| formula | symmetry | system | method | remark | formation energy change ΔE_form at the VBM for defect charge +1 and a -1.5% hydrostatic change in cell volume [meV] | formation energy change ΔE_form at the VBM for defect charge +1 and a +1.5% hydrostatic change in cell volume [meV] | formation energy at -2% (001) biaxial strain relative to the unstrained crystal, charge state +1, Fermi level at the valence band maximum [meV] | formation energy at +2% (001) biaxial strain relative to the unstrained crystal, charge state +1, Fermi level at the valence band maximum [meV] | ΔEf (q = +1, EF = E_VBM) at -1% strain under uniaxial stress along [100] [meV] | ΔEf (q = +1, EF = E_VBM) at +1% strain under uniaxial stress along [100] [meV] |
|---|---|---|---|---|---|---|---|---|---|---|
| HfZrO4 | Pc | Y on Zr's site next to a vacancy of O, an ordered alloy, in its lowest form at each charge | HSE06 | not checked against measurements | 95 | -99 | 74 | -109 | 25 | -29 |